We ran r2SCAN on r2SCAN+rVV10 geometries on a C atom (bonded to O and 2 Co; one of 8 alike) of gaseous dicobalt octacarbonyl (Co2(CO)8) (isolated molecular species) and found that its ground-state q_Bader(C) is 0.87 e, its Bader charge of C with the core hole (hole charge included) is 0.24 e and its initial-state ΔBE(C 1s) range across like atoms (max − min) is 0.22 eV.

We ran PBEsol ΔSCF on r2SCAN+rVV10 geometries on a surface W atom (bonded to 10 W, and to C of the adsorbate; level with the adsorbate-free surface's top heavy atom; one of 2 alike) beside reacted HfCp2Me2 (split into C10H10Hf (on W) and 2 × CH3 (on W)) on clean (110) surface of tungsten (coverage 0.88 × 10¹⁴ cm⁻²) (remark: its lab check passed, but had no case like this; other products may be lower) and found that its binding energy of the W 4f7/2 photoemission line (zero at the Fermi level, calibrated using one measured line) is 31.17 eV and its W 4f7/2 CLS relative to the substrate component is -0.22 eV.

We ran HSE06-D3(BJ)//r2SCAN+rVV10 on the etch step (*Si)3Si• + SF6(g) → (*Si)3SiF + SF5(g) (the dangling bond taking F from SF6) on Si(111) whose top-layer Si atoms each carry one F (surface area of 1.15 nm² per cell) (remark: this method missed its lab check on barriers; semilocal DFT tends to lower or remove radicals' barriers) and found that its intrinsic barrier from the adsorbed state is 0.63 eV, its ΔETS (relative to the separated reactants) is 0.44 eV, its energy barrier of the back reaction from the adsorbed products is 1.83 eV and its effective barrier including desorption, defined as the largest rise from any state to a later state is 0.63 eV.

When gaseous NCl3 (name: nitrogen trichloride) is calculated with ωB97X-D3(BJ), the net atomic charge of nitrogen in the Hirshfeld scheme is -0.07 e and the partial charge per Cl atom (Hirshfeld) is 0.02 e.

We ran ωB97X-D3(BJ) on gaseous P(OMe)⁻ (doublet, anion of: methoxophosphorus) and found that its phosphorus–oxygen distance is 1.713 Å.

We ran HSE06-D3(BJ)//r2SCAN+rVV10 on the reaction O-H* + HfCp2Cl2 → O-Hf(C5H5)2Cl* + HCl (first ligand exchange) on hydroxylated HfO2 (monoclinic) (-111), 2.3 terminal + 2.3 bridging OH/nm^2 (A = 1.31 nm² per surface cell) (remark: r2SCAN+rVV10 missed its lab check on barriers; a higher saddle may lie on the way; a lower path may exist; no saddle was found; the reference surface relaxed to a lower form; the surface rearranged as it relaxed) and found that its activation energy from the start of the reaction path is 1.77 eV.

When an O atom (bonded to 4 In; to 3 In without the defect; 2.98 Å from the defect) at an O vacancy holding two H (charge +2; as one H on metal and a hydroxyl; the missing O was bonded to 3 In; nearest metals In at 1.9 Å, In at 2.1 Å, In at 2.3 Å, In at 3.1 Å and Ga at 3.3 Å) in amorphous In-Ga-Zn oxide (In:Ga:Zn = 2:1:1) is calculated with r2SCAN (remark: such values missed their lab check; a learned potential made the glass), the electric quadrupole coupling constant C_Q of the O-17 nucleus is 3.49 MHz and the quadrupolar asymmetry parameter ηQ is 0.48.

When MoO2Cl2 adsorbed on a full inhibitor layer of bis(dimethylamino)dimethylsilane (bound by SiMe2(NMe2)2 + 2 H* → SiC4H13N* + C2H7N; 2.0 per nm²), less one molecule per cell, on W native oxide, modeled as a-WO3 with 4.1 OH/nm² (1.46 nm² surface unit cell, gas-phase pressure of 10 Pa) is calculated with transition-state theory on HSE06-D3(BJ)//r2SCAN+rVV10 (remark: not checked against measurements; one patch of a glass that a learned potential made; with estimated vibrations), the log10 θeq of the intact molecule at 400 °C, neglecting reactions is -3.1.

We ran r2SCAN on the fcc Cu(111) / 1 atomic plane of hcp Ru(0001) / fcc Cu(111) junction (bottom layer first, near-coincidence cell with 13, 12 and 13 surface unit cells, strain no more than 1.8%, twist angles between neighbouring crystals' close-packed directions θ1 = 16°, θ2 = 16°, parallel lead orientations (no twin)) (remark: an idealized interface; a layer is distorted or partly rebuilt; a lower structure may exist) and found that its plane-to-plane distance from the topmost ruthenium layer to the first copper layer above it is 2.18 Å and its smallest Ru–Cu nearest-neighbor distance at the interface with the upper Cu is 2.57 Å.

When the gas-phase reaction Rh(dmap)3 + H2 → RhH(dmap)2 + Hdmap (dmap: 1-dimethylamino-2-propoxo) is calculated with ωB97M(2)//PBE0-D3(BJ) (remark: not checked against measurements), the molar enthalpy of reaction, Δ_rH_m, at 298 K is -5.4 kJ mol⁻¹.

We ran PBEsol + non-self-consistent spin-orbit coupling on rescaled r2SCAN geometries on a substrate-free layer, 2.28 nm thick, parallel to the (111) plane of Mo in Im-3m, No. 229 (at 300 K, for charge transport in the [10-1] direction in a slab of 25 atomic planes) (remark: not checked against measurements) and found that its ballistic conductance per width G/W at -0.2 eV relative to the Fermi level is 15.8 G₀/nm, its ballistic conductance per width G/W at -0.1 eV relative to the Fermi level is 15.2 G₀/nm, its ballistic conductance per width G/W at +0.1 eV relative to the Fermi level is 13.4 G₀/nm and its ballistic conductance per width G/W at +0.2 eV relative to the Fermi level is 15.3 G₀/nm.

We ran r2SCAN ΔSCF on an O atom (neighbours Ga at 1.80 Å (which has 4 O), Zn at 1.90 Å (4 O), Zn at 2.01 Å (4 O); 1.72 Å from the defect) at an O vacancy (charge +2; the missing O was bonded to 1 In, 1 Ga and 1 Zn; nearest metals Zn at 1.7 Å, In at 2.3 Å, Ga at 2.3 Å, Ga at 3.3 Å and Zn at 3.5 Å) in InGaZnO4 (amorphous, low density, 4.75 g/cm³) (remark: not checked against measurements; a learned potential made the glass; without the cell's charged background, about 0.2 eV higher per unit of positive charge) and found that its O 1s binding energy relative to the average for oxygen in the defect-free film is 0.68 eV.

When the reaction Ru(dmbd)(CO)3 → C9H9O3Ru* + H* (by C-H scission; Ru(dmbd)(CO)3 = tricarbonyl(2,3-dimethylbutadiene)ruthenium) at a full inhibitor layer of trimethoxy(propyl)silane (bound by Si(nPr)(OMe)3 → SiC6H15O3* + ½ H2; 1.9 per nm²) on bare Ru(0001) (1.57 nm² cell, gas at 10 Pa) is calculated with transition-state theory on optB88-vdW//r2SCAN+rVV10 (remark: not checked against measurements; an unconfirmed saddle; the inhibitors move aside, over an unknown barrier; with estimated vibrations), the Arrhenius activation energy Ea with the adsorbed state as initial state, T = 250 °C is 1.50 eV, the log10 of the rate constant from the adsorbed state in s⁻¹ at 250 °C is -2.7, the log10 of the reverse rate constant in s⁻¹ at 250 °C is 7.8 and the log10 of the reaction probability per impingement at T = 250 °C is -15.8.

When Os on Si's site in OsSi in Pm-3m is calculated with r2SCAN, the Ω_rel (supercell size: 108 sites) is 5.6 Å³, the Bader charge of the Os antisite atom is 0.04 e and the magnetic moment of the osmium antisite defect atom is 0.79 μ_B.

We ran ωB97M-V//r2SCAN+rVV10 on AlCl3 adsorbed on bare β-Ga2O3(010) (coverage 0.73 per nm², intact) (remark: not checked against measurements; counts from the monomer, though the vapour can be largely dimers; the surface is metastable, as it has a lower form; at best metastable, as a reacted form is lower in r2SCAN+rVV10) and found that its Ead (negative values indicate attraction to the surface) is -3.70 eV.

When a free-standing (001) slab of polar orthorhombic (Pca21) ZrO2 with 8 cation layers (polar axis [001], no adsorbates, faces labeled by the initial (as-cut) polarization direction) is calculated with HSE06 on r2SCAN+rVV10 geometries (remark: not checked against measurements), the energy of the parent bulk crystal relative to the bulk monoclinic (P21/c) phase is 62.7 meV per cation.

When N occupying the oxygen site in a-In2O3 (at an O site with original In–O bond lengths of 2.09, 2.14, 2.21 and 2.27 Å) is calculated with r2SCAN (remark: a learned potential made the glass; not checked against measurements, and a related check on crystals missed; one site in one model), the E(+/−) - E_VBM is 0.88 eV.

When a 2-atom Mo cluster on TiN(111), with a full layer of O in the places of the next N, and H on one O in three (putative global minimum, unreacted with the surface) is calculated with PBEsol (remark: the same calculation in r2SCAN+rVV10 missed its lab check; an idealized termination), the energy per atom relative to the bulk metal is 3.88 eV and the per-atom atomization energy of the supported cluster, to free atoms and the bare surface is 3.24 eV.

When the reaction O-[C6H15Si]* + MoCl5 → O-MoCl4* + [C6H15Si]Cl at a full inhibitor layer of (tert-butyl)(dimethylamino)dimethylsilane (bound by SiMe2(tBu)(NMe2) + H* → SiC6H15* + C2H7N; 2.1 per nm²), less one molecule per cell, on amorphous SiO2 with 4.1 OH per nm² (1.45 nm² cell, gas at 10 Pa) is calculated with transition-state theory on rev-vdW-DF2//r2SCAN+rVV10 (remark: not checked against measurements; one patch of a glass that a learned potential made; the slab has a lower form; with estimated vibrations), the log₁₀ of the net reaction rate per surface site (s⁻¹) at 250 °C, side reactions ignored is -12.1, the log₁₀ of the net reaction rate per surface site (s⁻¹) at 400 °C, side reactions ignored is -9.6 and the log₁₀ of the net reaction rate per surface site (s⁻¹) at 550 °C, side reactions ignored is -8.0.

When a single H trapped at an O vacancy in amorphous In–Zn–O with an In:Zn cation ratio of 1:2 (averaged over sites) is calculated with HSE06 (remark: a learned potential made the glass; not checked against measurements; leaves out levels buried in the valence band, so may be too shallow; some of its traps are shallow in r2SCAN, and may ionise in a larger cell), the occupied Kohn-Sham defect level with respect to the conduction band edge, charge -1 is -0.35 eV.

We ran ωB97M-V//ωB97X-D3(BJ) on NH2⁺ formation by elimination of neutral Bi(NH2) from gas-phase Bi(NH2)2⁺ (remark: not checked against measurements) and found that its dissociation energy (T = 0 K) is 6.50 eV.

We ran transition-state theory on rev-vdW-DF2//r2SCAN+rVV10 on the etch step (*N)SiF3 + H2O(g) → *NH + SiF3(OH)(g) (H2O breaking the last Si-N back bond; once the site has reacted with 2 HF) on β-Si3N4(0001) surface with 6.0 OH groups and 6.0 NH groups per nm² (simulation cell of 1.50 nm²) (remark: r2SCAN+rVV10 missed its lab check on barriers; the surface is metastable, as it has a lower form) and found that its log10 of the reaction rate per free site in s⁻¹ from the gas phase at 1 Torr and 25 °C is -12.4, its log10 of the reaction rate per free site in s⁻¹ from the gas phase at 1 Torr and 250 °C is -6.5, its log10 of the reaction rate per free site in s⁻¹ from the gas phase at 1 Torr and 600 °C is -3.2, its log₁₀ of the surface reaction rate constant k (s⁻¹) from the adsorbed state at 25 °C is -10.6, its log₁₀ of the surface reaction rate constant k (s⁻¹) from the adsorbed state at 250 °C is -1.0 and its log₁₀ of the surface reaction rate constant k (s⁻¹) from the adsorbed state at 600 °C is 4.0.

We ran r2SCAN+rVV10//rev-vdW-DF2 on the reaction CN* → C* + N* on Si-terminated MnP-type RhSi(011) (axes b < a < c) (remark: not checked against measurements) and found that its ΔE of reaction with adsorbates at infinite separation is 2.04 eV.

We ran PBEsol on layered hexagonal (held flat) GaN with La on 8.33% of the cation sites (clamped to the wurtzite phase's (0001) plane at -2% biaxial strain, one quasi-random Ga44La4N48 cell) (remark: not checked against measurements) and found that its a-axis length is 3.188 Å and its unit-cell parameter c is 5.841 Å.